1. amorphous HfO2 with 6.7 OH per nm², after adsorbing 1.7 HCl per nm², 1.20 nm² cell: r²SCAN+rVV10 (remark: a rebuilt layer, which a real surface needn't reach; one patch of a glass that a learned potential made) mean Cl-Hf bond length (added Cl bonded to 1 Hf) 2.518 Å